Calculated properties

| Crystal | Space group | System | Functional | Remark | Highest-frequency Γ mode without LO–TO splitting [cm⁻¹] |
|---|---|---|---|---|---|
| Al$_2$CuCo | P4/mmm | - | EAM (force field) | without LO-TO splitting | 332 |
| CdGeI$_4$ | - | 2D slab | DFT-PBEsol | without LO-TO splitting | 178 |
| PbSe | P63/mmc | - | SevenNet-0 (machine-learned potential) | without LO-TO splitting | 98 |
| SnPbRb2I6 | P4/mmm | - | PET-MAD-S 1.6 (machine-learned potential) | without LO-TO splitting | 124 |